Simulation summary

crystal & case & functional & remark & work of separation on the Mo side of the interface, with the Mo interfacial layer left behind [J m-2] \\
\hline
coincidence interface of Mo(110) with Ti(0001) & 15:14 surface unit cells, twist angle 0.4°, in-plane strain in Ti of 1.4% and -0.6% & RPBE & not checked against measurements; an idealized interface; the partner has distorted & 5.01 \\
coincidence interface of Mo(110) with TiN(001) & 12:10 surface unit cells, twist angle 26.2°, in-plane strain in TiN of -1.9% and -4.1% & r2SCAN+rVV10 & not checked against measurements; an idealized interface; the partner is strained, as a thick film wouldn't be & 5.65 \\